Within optB88-vdW//r²SCAN+rVV10, (tert-butyl)(dimethylamino)dimethylsilane adsorbed on methylated amorphous SiO₂ as a model for SiOCH, with 2.8 Si–CH₃ nm⁻² and 1.4 OH nm⁻² (1.45 nm² of surface per supercell) (remark: not checked against measurements; one patch of a glass that a learned potential made; the slab may have a lower form) is found to have an adsorption energy of the intact molecule, negative when bound of -1.06 eV. Bis(ethylcyclopentadienyl)ruthenium adsorbed on a full inhibitor layer of 3-hexyne (bound by hexyne + H* → C6H11*; 2.5 per nm²) on amorphous HfO₂ with 6.7 OH/nm² (1.19 nm² of surface per supercell) was studied in ωB97M-V//r²SCAN+rVV10 (remark: not checked against measurements; one patch of a glass that a learned potential made), where its adsorption energy of the intact molecule, negative when bound equals -0.89 eV. Bis(tert-butylimido)bis(dimethylamido)molybdenum adsorbed on a full inhibitor layer of acetylacetone (enol) (bound by Hacac + OH* → C5H7O2* + H2O; 3.6 per nm²) on amorphous Al₂O₃ with 7.2 OH/nm² (1.11 nm² of surface per supercell) was studied in optB88-vdW//r²SCAN+rVV10 (remark: not checked against measurements; crowded by its periodic images; one patch of a glass that a learned potential made; the slab has a lower form), where its adsorption energy of the intact molecule, negative when bound equals -1.18 eV. Bis(ethylcyclopentadienyl)ruthenium adsorbed on a full inhibitor layer of butanethiol (bound by BuSH → C4H9S* + ½ H2; 5.9 per nm²) on Mo(110) (clean surface) (1.54 nm² of surface per supercell) was studied in r²SCAN+rVV10 (remark: not checked against measurements), where its adsorption energy of the intact molecule, negative when bound equals -0.52 eV.